{"formula": "reduced-density amorphous InGaZnO₄ (ρ = 5.24 g cm⁻³)", "case": "O atom (bonded to 2 In and 2 Zn; 3.73 Å from the defect) at interstitial H (charge -1; as a hydroxyl; nearest metals In at 2.6 Å, In at 2.6 Å, Ga at 2.7 Å, Ga at 2.8 Å and In at 2.8 Å)", "xc": "LAK on r2SCAN geometries", "remark": "such values missed their lab check; a learned potential made the glass; metals trap two of the electrons, and in HSE06 such forms are almost never as stable as charge +1; the sign means little, as η is near 1", "NQCC C_Q for ¹⁷O [MHz]": 3.10}